{"compound": "Br12Ge3InRb4", "space_group": "Im-3m, no. 229", "method": "r2SCAN+rVV10", "occupied Ge 4s band centre relative to EF [eV]": -7.64, "Ge 4p PDOS per atom integrated over occupied states": 1.8, "Br 4p PDOS per atom integrated over occupied states": 5.4, "occupied Br 4p band centre relative to EF [eV]": -3.62}
{"compound": "sodium silver neptunium selenide (Na2AgNpSe4)", "space_group": "P2/m, no. 10", "method": "r²SCAN", "occupied Se 4p band centre relative to EF [eV]": -2.22}
{"compound": "Bi2La4PS", "space_group": "Imma, no. 74", "method": "r2SCAN+rVV10", "occupied Bi 6p band centre relative to EF [eV]": -1.94, "P 3p PDOS per atom integrated over occupied states": 3.8, "occupied P 3p band centre relative to EF [eV]": -2.58, "S 3p PDOS per atom integrated over occupied states": 4.6, "occupied S 3p band centre relative to EF [eV]": -4.33}
{"compound": "NbAsSe3", "space_group": "Pnma", "method": "r2SCAN+rVV10", "occupied Se 4p band centre relative to EF [eV]": -3.45}
{"compound": "gallium chromium titanium sulfide (GaCr2Ti2S8)", "space_group": "Imm2, no. 44", "method": "r²SCAN", "occupied Ti 3d band centre relative to EF [eV]": -3.12, "S 3p PDOS per atom integrated over occupied states": 4.6, "occupied S 3p band centre relative to EF [eV]": -3.63}
{"compound": "InTiS2", "space_group": "P3m1", "method": "r2SCAN+rVV10", "occupied S 3p band centre relative to EF [eV]": -3.92}
{"compound": "As3La6S2Sb", "space_group": "C2/m, no. 12", "method": "r2SCAN+rVV10", "occupied S 3p band centre relative to EF [eV]": -4.30}
{"compound": "C12H16AuS8", "space_group": "P1, no. 1", "method": "r2SCAN+rVV10", "occupied S 3p band centre relative to EF [eV]": -3.97}